| compound | symmetry | case | theory | remark | result |
|---|---|---|---|---|---|
| beta-silicon nitride | - | iridium at an interstitial site (Irᵢ), overall spin moment 1 μB when the defect charge is -2, 0 μB when it is -3, metastable arrangement when it is -2 | HSE | one charge is never the lowest (negative U) | offset ΔQ of the potential energy curve minima for charge states -2 and -3 3.33 amu^½ Å; ΔR_max between charge states -2 and -3 0.27 Å |
| monoclinic HfO2 | P21/c | Re on Hf's site, net spin 2 μB at charge +1 and 3 μB at charge 0 | r²SCAN | a lower electronic state was found; the host also self-traps holes; such barriers missed their lab check, and real ones can be far lower | Eb (Marcus), hole capture, q = 0 0.16 eV |
| Si₃H₈* dissociation to SiH₃SiH₂* + SiH₃* on TaSi₂(101̄2)-Si | - | - | harmonic transition-state theory on RPBE//rev-vdW-DF2 | the barrier may be too low, as DFT didn't follow the whole path; it probably has a faster way to split; an earlier saddle may be higher | log10(k1/s⁻¹), forward step, T = 200 °C 10.1; log10(k1/s⁻¹), forward step, T = 300 °C 10.4; log10(k1/s⁻¹), forward step, T = 400 °C 10.6; log10(k_rev/s⁻¹) at 300 °C, per site at unit coverages 3.0; log10 of the reaction probability per incident gas molecule at 300 °C -7.4 |
| amorphous Al2SiO5 | - | reaction Al-O + HF → Al-F + H-O of one molecule with one Al-O bond, at one 1.75 Å bond picked as typical, with the attacked Al bonded to 4 O, and the leaving O to 3 Al at angles of 93° and 146° to the bond | r2SCAN+rVV10 | barely checked against measurements; a learned potential made the glass; other bonds change too; probably about 0.2 eV too low, to judge by coupled cluster on molecules; the search is unsure in glasses with a metal; a higher saddle may lie on the way | transition-state energy relative to the gas-phase molecule and pristine glass 0.70 eV; barrier height from the molecule's lowest-energy configuration adjacent to the bond 1.37 eV |
| amorphous Al₂O₃ with 7.2 F/nm² | - | reaction Al* + 3 F* + Sn(acac)2(g) → Al vacancy + AlF2(acac)(g) + SnF(acac)(g) at a top Al atom (originally bonded to 2 O and 2 F), 1.11 nm² slab cell | rev-vdW-DF2//r2SCAN+rVV10 | r2SCAN+rVV10 missed its lab check on which materials etch; one patch of a glass that a learned potential made; the surface is metastable, as it has a lower form | ΔE_rxn per atom removed (overall reaction) 1.46 eV |
| amorphous gallium-zinc oxide (5:1 Ga:Zn) | - | Ga atom (bonded to 5 O; 3.43 Å from the defect) at interstitial H (charge +1; as a hydroxyl; nearest metals Ga at 2.5 Å, Zn at 2.6 Å, Ga at 2.8 Å, Ga at 3.4 Å and Zn at 3.5 Å) | LAK on r2SCAN geometries | such values missed their lab check; a learned potential made the glass; includes a lasting rearrangement of the glass; the sign means little, as η is near 1 | ⁷¹Ga quadrupole coupling C_Q (eQV_zz/h) -10.7 MHz |
| GaN | P63mc | S on N's site at the extrinsic stacking fault on (0001), charge +1 | HSE06 on r2SCAN geometries | not checked against measurements | dopant segregation energy at the site closest to the fault plane, taken from the side of the polar fault with the lower dopant energy, negative values meaning segregation is favored 0.124 eV; dopant segregation energy at the most favorable site near the fault, taken from the side of the polar fault with the lower dopant energy, negative values meaning segregation is favored -0.029 eV |
| amorphous SiO₂ with 4.1×10¹⁴ OH/cm² | - | reaction O-H* + WCl5 → O-WCl4* + HCl at a full inhibitor layer of acetic acid (bound by AcOH + OH* → C2H3O2* + H2O; 3.4 per nm²), less one molecule per cell,, in-plane cell area 1.45 nm² | rev-vdW-DF2//r2SCAN+rVV10 | not checked against measurements; an unconfirmed saddle; one patch of a glass that a learned potential made; the slab has a lower form | apparent activation energy relative to the separated reactants 0.20 eV; surface reaction barrier starting from the adsorbed state 1.28 eV; ΔE‡ shift of the TS level by the inhibitor (inhibited − uninhibited, best site on each) 0.56 eV |
| Si(001)-(2×1):H surface, apart from the reacting sites | - | reaction SiH2Cl* + H* → SiH2* + HCl(g) (elimination from an adsorbed fragment; the group's Cl leaves with the other site's H, and its Si atom bonds to that site) at neighbouring atoms of two dimers in one row (Ge-SiH2Cl and Ge-H), in-plane supercell area 2.36 nm² | r2SCAN+rVV10 | - | d(Cl–H) at the TS (bond formed) 1.80 Å; d(Si–Ge) at the TS (bond formed) 2.84 Å; R(Si-Cl) in the transition-state geometry, bond broken 2.67 Å; R(Ge-H) in the transition-state geometry, bond broken 1.83 Å; lower bound on the imaginary frequency of the transition state 599 cm⁻¹ |
| bixbyite In2O3 | Ia-3 | F on O's site, charge +1 | GGA-PBEsol | - | minimum principal value of the onsite force-constant tensor Φii of the fluorine atom 3.3 eV/Å²; F self-force constant in the principal direction of intermediate stiffness 4.2 eV/Å²; on-site spring constant k_max of fluorine in the direction of greatest stiffness 8.7 eV/Å² |
| reaction cyclo[CH2CH2CHCHCH]* → CpH* + H* on Ru/Si-terminated CsCl-type RuSi(110) | - | - | harmonic transition-state theory on r2SCAN+rVV10//rev-vdW-DF2 | the same calculation in rev-vdW-DF2 missed its lab check on barriers | log10(k1/s⁻¹), forward step, T = 200 °C 7.3; log10(k1/s⁻¹), forward step, T = 300 °C 8.4; log10(k1/s⁻¹), forward step, T = 400 °C 9.2; log10(k_rev/s⁻¹) at 300 °C, per site at unit coverages 7.0 |
| amorphous InGaZnO₄ generated with a cooling rate of 270 K/ps | - | Ga atom (with a share of the trapped electrons; neighbours O at 1.86, 1.95 and 1.98 Å; nearest metal Ga at 2.45 Å; 1.48 Å from the defect) at an O vacancy (charge 0; the missing O was bonded to 1 In and 2 Ga; nearest metals Ga at 1.4 Å, Ga at 1.5 Å, In at 2.3 Å, In at 3.3 Å and In at 3.7 Å) | LAK ΔSCF on r2SCAN geometries | not checked against measurements; a learned potential made the glass; includes a lasting rearrangement of the glass | Ga 2p core-level shift (CLS) from the mean Ga binding energy in the pristine film 0.07 eV |
| elementary step BH₃* → BH₂* + H* on Cl-covered Rh(111) with 4.0 preadsorbed Cl atoms per nm² | - | slab cell with a surface area of 1.01 nm² | harmonic transition-state theory on optB88-vdW//rev-vdW-DF2 | the same calculation in rev-vdW-DF2 missed its lab check on clean surfaces' barriers; any barrier to entering the layer is left out | log10(reaction probability per collision from the gas) at 300 °C, site blocking by the layer ignored 0.0 |
| glassy Ga₂O₃ | - | Ga atom (bonded to 4 O and 1 H; to 5 O without the defect; 1.81 Å from the defect) at an O vacancy holding two H (charge 0; as two H on metals; the missing O was bonded to 3 Ga; nearest metals Ga at 1.8 Å, Ga at 1.8 Å, Ga at 2.5 Å, Ga at 3.1 Å and Ga at 3.5 Å) | HSE06 on r2SCAN geometries | such values missed their lab check; a learned potential made the glass | ⁷¹Ga quadrupole coupling C_Q (eQV_zz/h) -16.5 MHz |
| Au3In | Pmmn | r2SCAN structure, axes a < c < b | GGA-PBEsol | - | Sharvin conductance per unit area through the (001) plane 0.713 ×10¹⁵ S/m²; Sharvin conductance per unit area through the (100) plane 0.833 ×10¹⁵ S/m²; Sharvin conductance per unit area through the (010) plane 0.802 ×10¹⁵ S/m²; Sharvin conductance per unit area through the (110) plane 0.843 ×10¹⁵ S/m²; Sharvin conductance per unit area through the (101) plane 0.801 ×10¹⁵ S/m²; Sharvin conductance per unit area through the (011) plane 0.764 ×10¹⁵ S/m² |
| the aqueous cleavage of the Si-H bond of Si(SiH3)(CH3)(OH)-H (a cluster model of silicon with carbon) by F⁻ | - | 3 further explicit waters, etchant at 1 mol/L, associative path | DLPNO-CCSD(T)/CBS//B3LYP-D4 plus ωB97M-V/SMD solvation | this method missed its lab check | effective activation Gibbs energy at 25 °C (maximum rise above the lowest preceding minimum, reactants included) 92.9 kJ mol⁻¹; common logarithm of the transition-state theory (TST) rate per bond per second in 1 molar etchant at 25 °C -3.5 |
| rutile TiO₂/GeO₂ (100) superlattice | - | 2 and 1 cation planes in turn, stress-free, space group Pnnm | r2SCAN+rVV10 | not checked against measurements | O contribution to the valence band maximum 0.98; relative contribution of Ti orbitals to the CB edge 0.84; relative contribution of Ge orbitals to the CB edge 0.08; relative contribution of O orbitals to the CB edge 0.08 |
| pair of bare Mo(110) and, as its reference, amorphous SiO₂ with 4.1 OH/nm² | - | initial uptake of Mo(CO)6 after the inhibitor butanoic acid (100 Pa; a full layer wherever it stays), precursor partial pressure 10 Pa | transition-state theory on rev-vdW-DF2//r2SCAN+rVV10 (no better than guessing on published processes) | this method missed its lab check on sticking probabilities; first steps on ideal surfaces, not a film's selectivity; one patch of a glass that a learned potential made; the slab has a lower form; this approach missed its lab check on selectivity; uptake on Mo(110) is rough; uptake on SiO2 is rough | base-10 logarithm of the uptake rate on Mo(110) relative to SiO₂ at 150 °C -14.4; base-10 logarithm of the uptake rate on Mo(110) relative to SiO₂ at 250 °C -12.4 |
| gas-phase reaction HfCpCl3 + cyclo[CH2SiH2CH2SiH2] → Hf(CH2SiH2CH2SiH2Cl)CpCl2 | - | second reactant: a molecular model of a carbosilane ring of two Si; surface modeled: a low-k organosilicate | ωB97X-D3(BJ) | - | r(Hf···Cl) in the product (cleaved bond) 4.07 Å; product Mayer bond order for the broken hafnium–chlorine bond 0.04; d(Hf–C) of the new bond in the product 2.20 Å; Mayer bond order of the new Hf-C bond in the product 0.98; d(Si–Cl) of the new bond in the product 2.07 Å; Mayer bond order of the new Si-Cl bond in the product 1.06 |
| diamond cubic Si | Fd-3m | Sb on Si's site next to interstitial Si, charge 0, spin 1/2, about Cs symmetry, nucleus: Si with 4 Si at 2.35 to 2.41 Å, 3.21 Å from the atom with the most spin, mean of 2 alike | HSE | the isotropic part lacks core polarization | ²⁹Si A-tensor principal component of least magnitude -71.1 MHz; middle principal silicon-29 HFC value by magnitude -71.8 MHz; largest-magnitude principal component of A(²⁹Si) -76.9 MHz |
| Ga₀.₇₅Sc₀.₂₅N in the flat-layer P6_3/mmc-type hexagonal structure (planarity imposed), 16.7% of cation sites occupied by Lu | - | fully relaxed, single Ga₂₈Sc₁₂Lu₈N₄₈ SQS | HSE06 on r2SCAN+rVV10 geometries | this method missed its lab check | theoretical bandgap (counting any defect levels) 2.47 eV |
| incorporated water (one molecule, as H2O or two hydroxyls) in amorphous In-Ga-Zn-O with [In]:[Ga]:[Zn] = 1:3:2 | - | at a site beside a void where it rests at charge 0 as two hydroxyls, with O bonded to Ga at 1.81 Å, Zn at 1.97 Å, and O bonded to Ga at 1.91 Å, Ga at 2.05 Å, Zn at 2.24 Å | HISS | a learned potential made the glass; not checked against measurements, and a related check on crystals missed; one site in one model | reaction energy for dissociation of the molecule into two hydroxyls -0.22 eV |
| gaseous SiH2ClBr | - | name: bromochlorosilane | ωB97M-V without VV10//ωB97X-D3(BJ) | - | μ 1.13 D; α_iso (static, electronic) 9.15 Å³ |
| wurtzite cadmium selenide | - | zinc at an interstitial site (Znᵢ), dopant-favourable growth limit, μ_Zn − μ_Zn(elemental) = -0.2 eV | r2SCAN+rVV10 with HSE06 band edges + a hydrogenic model with r2SCAN's band mass | a lower state may be missing; not checked against measurements | ΔEf(q = +1) with the Fermi energy at the VBM 0.46 eV |